{"compound": "WTiS2Se2", "space_group": "P3m1", "method": "r²SCAN+D3(BJ)", "electronic density of states near the Fermi level (within about 0.2 eV) [states/eV per atom]": 0.260}
{"compound": "CaAu4In2", "space_group": "I4/mmm, #139", "method": "hybrid DFT (HSE06)", "electronic density of states near the Fermi level (within about 0.2 eV) [states/eV per atom]": 0.247}
{"compound": "Cu2Ni3Sn2", "space_group": "C2/m, #12", "system": "pressure: 3 GPa", "method": "vdW-DF2", "electronic density of states near the Fermi level (within about 0.2 eV) [states/eV per atom]": 0.613}
{"compound": "Co4Al3Ge", "space_group": "Pmmm, #47", "system": "uniaxial [001] strain of -3%, laterally clamped", "method": "DFT (r2SCAN)", "electronic density of states near the Fermi level (within about 0.2 eV) [states/eV per atom]": 0.375, "spin polarization near EF [%]": 60.60, "maximum atom-resolved spin moment [Bohr magnetons]": 0.595}
{"compound": "Y4SiO8", "space_group": "C2/m, #12", "method": "DFT (r2SCAN)", "conduction-band effective mass [mₑ]": 0.57}
{"compound": "TiVIr6", "space_group": "P-6m2, #187", "method": "HSEsol", "calculated Eg [eV]": 0.00}
{"compound": "HfTa2W8", "space_group": "C2/m", "method": "DFT-PBEsol", "softest optical mode frequency at q = 0 (negative if unstable) [1/cm]": 101.7}
{"compound": "CoAuSn", "space_group": "I4/mmm, #139", "method": "MACE-MPA-0 (machine-learned potential)", "B0 [GPa]": 92}
{"compound": "Ta2Cr2AlC3", "space_group": "P63/mmc, #194", "method": "MACE-MPA-0 (machine-learned potential)", "cell volume per atom [Å³/atom]": 11.3}
{"compound": "Hf3Cr2In3", "space_group": "Immm, #71", "system": "in the ferromagnetic phase", "method": "optB88-vdW", "calculated Eg [eV]": 0.00}
{"compound": "YZrSbO6", "space_group": "P-31m, #162", "method": "DFT (LDA)", "remark": "doubtful: it includes the strain energy of another functional's geometry", "E_form [eV atom⁻¹]": -3.05}
{"compound": "Y3Cr5O12", "space_group": "Ia-3d", "method": "DFT (r2SCAN)", "E_form [eV atom⁻¹]": -2.81}